DFT results

β-Si3N4(0001) with 6.0 NH2/nm² and 6.0 NH/nm², those unreacted N-H bonds that were held in place (18 per cell) around the step N-HfCl2(NH2)* + NH3 → N-HfCl(NH2)2* + HCl (earlier: HfCl4 binds at N-H and loses Cl as HCl, then NH3 replaces the grafted group's Cl with NH2, releasing HCl), 1.5 nm² cell / finite-field PBEsol (remark: not checked against measurements; the product may have lower forms; each bond is taken as a local mode) / summed IR stretch intensity (after the step, E ⊥ surface): 194 km/mol